Computed values

- Cd2SeTe (space group R3m), +1% uniaxial strain along [0001]: bond-order (force field) energy relative to the unstrained cell 0.549 meV/atom, uniaxial stress, positive in tension 0.574 GPa
- Ag2CdCl6Sr (space group R3): r²SCAN volume 26 Å³/atom